Simulation summary

crystal & symmetry & system & measured & theory & remark & electron affinity [eV] \\
\hline
rocksalt NaCl & - & (110)-oriented surface, 11.9 Å thick layer & NaCl (Fm-3m): electron affinity = 0.5 eV (single crystal, from Ag vacuum threshold minus Ag contact barrier, internal photoemission threshold) & LAK & - & 1.54 \\
zincblende InN & - & (110)-oriented surface, 10.7 Å thick layer & InN (P63mc): electron affinity = 5.8 eV (approximate value) & HSE06 & - & 4.82 \\
Lu1 O3 Sc1 & #12 & (001)-oriented surface, 11.7 Å thick layer & - & PW91 & - & 2.18 \\
N2 Si1 Zn1 & #160 & (11$\bar{2}$0)-oriented surface, 6.1 Å thick layer & - & PBEsol & - & 4.25 \\
Cs2 F6 Si1 & #225 & (110)-oriented surface, 6.3 Å thick layer & - & HSE06@PBE & - & 1.07 \\
Al1 As2 Ga1 & #31 & (100)-oriented surface, 4.1 Å thick layer & - & PBE & - & 3.70 \\
As1 Br1 Cd2 & #156 & (11$\bar{2}$0)-oriented surface, 4.5 Å thick layer & - & PBE & - & 3.69 \\
theta-Al$_2$O$_3$ & - & (001)-oriented surface, 5.5 Å thick layer & Al2O3 (amorphous): electron affinity = 3 eV & PBE & - & 3.75 \\
Na4 S1 Se1 & #123 & (101)-oriented surface, 15.3 Å thick layer & - & PBE+D3(BJ) & - & 1.73 \\
Sc2TiSiO7 & Cm & (010) surface, 13.0 Å film & - & HSE06 & - & 1.78 \\
scheelite-type YAsO$_4$ & - & (001)-oriented surface, 11.1 Å thick layer & - & LAK & - & 3.06 \\
Sb2 Se1 Te2 & #160 & 2D sheet, 1-layer & - & optB88-vdW & doubtful & 4.32 \\
polar orthorhombic ZrO$_2$ & - & (010)-oriented surface, 10.1 Å thick layer & ZrO2 (phase not stated): electron affinity = 2.07 eV & PBEsol & - & 3.75 \\
Br3 F3 Sc2 & #146 & 2D sheet, 2-layer slab & - & PBE0+D3(BJ) & doubtful & 2.05 \\
In1 N3 Sc1 Y1 & #156 & (11$\bar{2}$0)-oriented surface, 10.1 Å thick layer & - & HSE06 & - & 2.28 \\
diamond cubic Si & - & (001)-oriented surface, slab thickness 9.5 Å, H-passivated & - & PBEsol & - & 3.88 \\
Cl4 Mn1 Ni1 & - & point defect In$_{Mn}$ in a sheet, 16.7% In substitution & - & HSE06 & - & 4.22 \\
Bi2 Mn1 Te4 & #166 & 2D sheet, 2-layer slab & - & PBE+D3(BJ) & - & 4.10 \\
Mg1 O3 Zr1 & #161 & (11$\bar{2}$0)-oriented surface, 5.3 Å thick layer & - & PBE & - & 2.13 \\
Bi3 Sb1 Te6 & #6 & 2D sheet, 2-layer slab & - & r²SCAN+rVV10 & doubtful & 4.36 \\
CsCl & - & (110) film, about 14 Å thick, with I for the outermost Cl & - & PBEsol & - & 1.73 \\
Cd1 Hg1 Te3 Zn1 & #44 & (010)-oriented surface, 6.9 Å thick layer & - & HSE06@PBE & - & 3.73 \\
rutile SnO$_2$ & - & (001)-oriented surface, 9.7 Å thick layer & SnO2 (P42/mnm): electron affinity = 4.8 eV & optB86b-vdW & - & 6.24 \\
alumotantite (AlTaO$_4$) & - & (010)-oriented surface, 11.3 Å thick layer & - & PBEsol & - & 3.80 \\
Mg1 O2 Zn1 & #166 & (10$\bar{1}$0)-oriented surface, 5.2 Å thick layer & - & PBE+D3(BJ) & - & 3.34 \\
Al1 Ga1 N2 & #8 & (010)-oriented surface, 6.3 Å thick layer & - & HSE06@PBE & - & 3.17 \\
3R-WS$_2$ & #160 & 2D sheet, 1-layer & - & SCAN & - & 4.00 \\
Ga4AlP5 & R3m & (11-20) surface, 5.8 Å film & - & LDA & - & 5.17 \\
Bi1 Co1 Ti1 & #216 & (110)-oriented surface, 6.3 Å thick layer & - & LAK & - & 4.00 \\
In2AlAs3 & I-4m2 & (100) surface, 4.3 Å film & - & PBE & - & 3.62 \\
Si2Ge2H & - & sheet, with F for the outermost H & - & PBEsol & - & 6.42 \\
Ca2 F6 Sr1 & #164 & (10$\bar{1}$0)-oriented surface, 10.2 Å thick layer & - & r2SCAN & - & 0.98 \\